- wurtzite CdTe (P63mc), (10-10) surface, 7.9 Å film: HSE06@PBE CBM depth below vacuum 3.58 eV; vs expt.: CdTe (zinc blende, F-43m): electron affinity = 4.3 eV
- orthorhombic Hf4ZrC2N3 (Imm2): PET-OMat-S (machine-learned potential) atomic volume 12.1 Å³ per atom